DFT results

Q: What does HSE06 give for N on O's site in Pb3GeO5 (P21) (site 2a at 0.33 0.09 0.31)?
A: The (0/-) acceptor level above the valence band is 0.94 eV and the (0/-) acceptor level below the conduction band is 2.36 eV.

Q: What does r²SCAN+rVV10 with HSE06 band edges give for a Pr_Cd center in rhombohedral GaCdSbS (R3m) (remark: 4f levels left out)?
A: The (+/0) donor level above the valence band is 0.90 eV and the (+/0) donor level below the conduction band is 0.01 eV.

Q: What does HSE06 give for O vacancy in dehydroxylated pyrophyllite (Al2Si4O11) (P-1) (site 1a at 0 0 0)?
A: The (2+/+) double donor level above the valence band is 1.96 eV, the (2+/+) double donor level below the conduction band is 4.16 eV, the (+/0) donor level above the valence band is 2.16 eV and the (+/0) donor level below the conduction band is 3.96 eV.

Task: estimate the HSE06 result for a N_Al center in monoclinic Al2GaN3 (Cm) (2a position with (x, y, z) = (0.67, 0, 0.33)) (remark: further charges may be stable).
Answer: (2+/+) double donor level above the valence band 1.07 eV, (2+/+) double donor level below the conduction band 3.61 eV, (+/0) donor level above the valence band 2.20 eV, (+/0) donor level below the conduction band 2.49 eV, (0/-) acceptor level above the valence band 2.71 eV and (0/-) acceptor level below the conduction band 1.98 eV

Task: estimate the r²SCAN with HSE06 band edges result for a Va_Sc center in orthorhombic scandium(III) sulfide (Sc2S3) (Fddd) (16g site at (0.12, 0.12, 0.38)).
Answer: (+/-) transition level above the valence band 0.78 eV, (+/-) transition level below the conduction band 1.21 eV, (-/3-) transition level above the valence band 0.95 eV and (-/3-) transition level below the conduction band 1.04 eV

Task: estimate the HSE06 result for Y vacancy in Gd2S3-type Y2O3 (Pnma) (site 4c at 0.18 0.25 0.2).
Answer: (-/3-) transition level above the valence band 0.99 eV and (-/3-) transition level below the conduction band 3.29 eV

Q: What does r²SCAN with HSE06 band edges give for a Ce_Zn center in tetragonal ZnBeSi2P4 (I-4)?
A: The (2+/+) double donor level above the valence band is 0.11 eV, the (2+/+) double donor level below the conduction band is 1.86 eV, the (+/0) donor level above the valence band is 1.74 eV and the (+/0) donor level below the conduction band is 0.23 eV.

Q: What does r²SCAN+rVV10 with HSE06 band edges give for a Mg_Sc center in orthorhombic scandium oxychloride (ScOCl) (Pmmn) (remark: further charges may be stable)?
A: The (0/-) acceptor level above the valence band is 1.28 eV and the (0/-) acceptor level below the conduction band is 4.72 eV.

Task: estimate the HSE06 result for an Al_Ge center in krieselite (Al2GeO4F2) (remark: further charges may be stable).
Answer: (0/-) acceptor level above the valence band 1.23 eV and (0/-) acceptor level below the conduction band 5.23 eV

Q: What does PBE0 give for the B_Be–F_O center in α-beryllium oxide (remark: B_Be–F_O(-3) can rearrange into a lower defect; B_Be–F_O(-4) can rearrange into a lower defect; B_Be–F_O(-4) may not be converged; B_Be–F_O can rearrange into a lower defect)?
A: The (3-/4-) transition level above the valence band is 9.03 eV.

Task: estimate the r²SCAN with HSE06 band edges result for a N_O center in cubic NbGaBa2O6 (Fm-3m).
Answer: (+/0) donor level above the valence band 1.46 eV, (+/0) donor level below the conduction band 3.35 eV, (0/-) acceptor level above the valence band 1.72 eV and (0/-) acceptor level below the conduction band 3.09 eV

Task: estimate the HSE06 result for a Va_Cd center in monoclinic Cd3Se2S (Cc) (4a position with (x, y, z) = (0.02, 0.42, 0.01)) (remark: further charges may be stable).
Answer: (2+/0) transition level above the valence band 0.58 eV, (2+/0) transition level below the conduction band 1.11 eV, (0/2-) transition level above the valence band 0.82 eV and (0/2-) transition level below the conduction band 0.87 eV

Task: estimate the HSE06 result for a N_O center in triclinic SrSc2Se4O12 (P-1) (Wyckoff 2i, at 0.28 0.02 0.68 in direct coordinates).
Answer: (3+/2+) triple donor level above the valence band 1.31 eV, (3+/2+) triple donor level below the conduction band 4.31 eV, (0/-) acceptor level above the valence band 1.88 eV and (0/-) acceptor level below the conduction band 3.75 eV

Task: estimate the r²SCAN with HSE06 band edges result for a Mg_In center in orthorhombic lanthanum indate (Pnma).
Answer: (0/-) acceptor level above the valence band 0.61 eV and (0/-) acceptor level below the conduction band 3.70 eV

Q: What does r²SCAN with HSE06 band edges give for a Dy_Cd center in tetragonal ordered Cd0.2Zn0.8O (I-4m2) (remark: 4f levels left out)?
A: The (+/0) donor level above the valence band is 1.86 eV and the (+/0) donor level below the conduction band is 0.02 eV.

Q: What does HSE06 give for Fe on Hf's site in Bi6HfO8(PO4)2 (C2)?
A: The (0/-) acceptor level above the valence band is 0.70 eV, the (0/-) acceptor level below the conduction band is 3.42 eV, the (-/2-) double acceptor level above the valence band is 2.99 eV and the (-/2-) double acceptor level below the conduction band is 1.12 eV.

Q: What does HSE06 give for a Va_O center in orthorhombic GaInBa2O5 (Imma) (8g site at (0.25, 0.01, 0.25)) (remark: further charges may be stable)?
A: The (2+/+) double donor level above the valence band is 2.01 eV, the (2+/+) double donor level below the conduction band is 0.90 eV, the (+/0) donor level above the valence band is 2.22 eV and the (+/0) donor level below the conduction band is 0.68 eV.

Task: estimate the HSE06 result for a Va_F center in α-aluminum fluoride.
Answer: (+/0) donor level above the valence band 7.46 eV, (+/0) donor level below the conduction band 3.06 eV, (0/-) acceptor level above the valence band 7.84 eV and (0/-) acceptor level below the conduction band 2.68 eV

Task: estimate the r²SCAN with HSE06 band edges result for Dy on In's site in InAl7N8 (Cm) (remark: 4f levels left out).
Answer: (+/0) donor level above the valence band 0.60 eV and (+/0) donor level below the conduction band 3.93 eV

Q: What does HSE06 give for the Si_Zr–F_i center in m-zirconia (remark: some electrons of Si_Zr–F_i(-3) may be the host's own; Si_Zr–F_i can rearrange into a lower defect)?
A: The (-/3-) transition level above the valence band is 5.18 eV and the (-/3-) transition level below the conduction band is 0.02 eV.

Q: What does HSE06 give for an In_Pt center in cubic In6PtGe2O9 (Fm-3m)?
A: The (0/-) acceptor level above the valence band is 1.95 eV and the (0/-) acceptor level below the conduction band is 0.60 eV.

Task: estimate the r²SCAN with HSE06 band edges result for a Mg_Cu center in 2H-copper aluminum oxide.
Answer: (+/0) donor level above the valence band 2.58 eV, (+/0) donor level below the conduction band 0.91 eV, (0/-) acceptor level above the valence band 3.23 eV and (0/-) acceptor level below the conduction band 0.26 eV

Task: estimate the r²SCAN+rVV10 with HSE06 band edges result for a Cd_Mg center in tetragonal ordered Mg0.25Hg0.25Cd0.5S (I-42m).
Answer: (2+/0) transition level above the valence band 0.06 eV and (2+/0) transition level below the conduction band 2.16 eV

Q: What does HSE06 give for a Va_Ba center in orthorhombic barium tetratitanate (BaTi4O9) (Pmmn)?
A: The (4+/3+) transition level above the valence band is 0.44 eV, the (4+/3+) transition level below the conduction band is 4.03 eV, the (3+/2+) triple donor level above the valence band is 0.82 eV and the (3+/2+) triple donor level below the conduction band is 3.65 eV.

Task: estimate the HSE06 result for Al on Ge's site in Ca2GeSiN4 (I-4).
Answer: (0/-) acceptor level above the valence band 0.65 eV and (0/-) acceptor level below the conduction band 4.36 eV

Q: What does r²SCAN with HSE06 band edges give for a Ge_As center in monoclinic Zn2Sr2As3 (C2/m) (Wyckoff 4i, at 0.11 0 0.96 in direct coordinates)?
A: The (0/-) acceptor level above the valence band is 0.02 eV and the (0/-) acceptor level below the conduction band is 0.64 eV.

Q: What does r²SCAN give for the Te_Si–O_i center in silicon-I?
A: The (2+/+) double donor level above the valence band is 0.45 eV and the (+/0) donor level above the valence band is 0.72 eV.

Task: estimate the r²SCAN with HSE06 band edges result for a F_Se center in orthorhombic Ag2ErTbSe4 (Cmm2) (Wyck. 4d, x/a = 0.2, y/b = 0, z/c = 0.72) (remark: further charges may be stable; 4f levels left out).
Answer: (+/-) transition level above the valence band 1.65 eV and (+/-) transition level below the conduction band 0.17 eV

Task: estimate the HSE06 result for a F_O center in alpha-gallium phosphate (Wyck. 6c, x/a = 0.13, y/b = 0.73, z/c = 0.8).
Answer: (+/-) transition level above the valence band 4.66 eV and (+/-) transition level below the conduction band 2.02 eV

Q: What does r²SCAN+rVV10 with HSE06 band edges give for a N_Se center in orthorhombic InAsSe3 (Cmc2_1) (4a position with (x, y, z) = (0, 0.42, 0.32))?
A: The (0/-) acceptor level above the valence band is 0.01 eV and the (0/-) acceptor level below the conduction band is 1.21 eV.

Task: estimate the r²SCAN+rVV10 with HSE06 band edges result for a Se_i center in orthorhombic HgBaSe2 (Pmc2_1) (remark: further charges may be stable).
Answer: (2+/+) double donor level above the valence band 0.37 eV, (2+/+) double donor level below the conduction band 1.19 eV, (+/0) donor level above the valence band 0.43 eV, (+/0) donor level below the conduction band 1.14 eV, (0/2-) transition level above the valence band 1.50 eV and (0/2-) transition level below the conduction band 0.06 eV

Task: estimate the r²SCAN with HSE06 band edges result for a Tb_Cd center in orthorhombic CdCu2SiTe2S2 (Fmm2) (remark: 4f levels left out).
Answer: (+/0) donor level above the valence band 1.15 eV and (+/0) donor level below the conduction band 0.02 eV